Calculated properties

Bi12SnO20 (space group I23); DFT-HSE06; atomic volume 16.5 Å³/atom
SrCd2PbTeSe3 (space group Pm); DFT-r2SCAN; atomic volume 32.0 Å³/atom